We ran PET-MAD-S 1.6+D3(BJ) (machine-learned potential) on a 2D form of rhombohedral antimony selenide (space group No. 166) (1 ML) and found that its cleavage energy E_cl is 0.37 J m⁻².
We ran MACE-MPA-0+D3(BJ) (machine-learned potential) on a 2D form of Ga2TeSe (space group No. 156) (2L) and found that its cleavage energy E_cl is 0.37 J m⁻².
We ran PBE+D3(BJ) on a 2D form of 2H-tin disulfide (1 ML) and found that its cleavage energy E_cl is 0.32 J m⁻².
When a 2D form of SnZrS2Se2 (space group No. 10) (1 ML) is calculated with DFT (LDA), the cleavage energy E_cl is 0.22 J m⁻².
When a 2D form of Pd2TeSe3 (space group No. 4) (2L) is calculated with CHGNet 0.3.0 (machine-learned potential) (remark: doubtful: it includes the strain energy of another functional's geometry), the cleavage energy E_cl is 0.31 J m⁻².
When a 2D form of Sn2S3Se (space group No. 6) (4L) is calculated with PBEsol+D3(BJ) (remark: doubtful: it includes the strain energy of another functional's geometry), the cleavage energy E_cl is 0.64 J m⁻².
We ran PET-OMat-S+D3(BJ) (machine-learned potential) on a 2D form of silicon disulfide (space group No. 137) (3L) and found that its cleavage energy E_cl is 0.32 J m⁻².
We ran PBE+D3(BJ) on a 2D form of TaSnSe4 (tantalum tin selenide) (space group No. 10) (2L) and found that its cleavage energy E_cl is 0.46 J m⁻².
When a 2D form of MoSeTe (space group No. 31) (1 ML) is calculated with PBE+D3(BJ), the cleavage energy E_cl is 0.60 J m⁻².
When a 2D form of W2S3Se (space group No. 26) (2L) is calculated with SevenNet-0+D3(BJ) (machine-learned potential), the cleavage energy E_cl is 0.52 J m⁻².
We ran rev-vdW-DF2 on a 2D form of alpha-germanium monosulfide (2L) and found that its cleavage energy E_cl is 0.52 J m⁻².
When a 2D form of 1T-chromium ditelluride (space group No. 164) (1 ML) is calculated with r2SCAN+rVV10, the cleavage energy E_cl is 0.47 J m⁻².
When a 2D form of niobium diselenide (space group No. 194) (4L) is calculated with PBE+D3(BJ), the cleavage energy E_cl is 0.68 J m⁻².
When a 2D form of 3R-molybdenum disulfide (space group No. 160) (2L) is calculated with r2SCAN+D3(BJ), the cleavage energy E_cl is 0.46 J m⁻².
When a sheet of 1T-TiSe2 (space group P-3m1) (3 layers) is calculated with PBE+D3(BJ), the cleavage energy E_cl is 0.61 J m⁻².
When a 2D form of 4H-gallium selenide (4L) is calculated with PBE+D3(BJ), the cleavage energy E_cl is 0.30 J m⁻².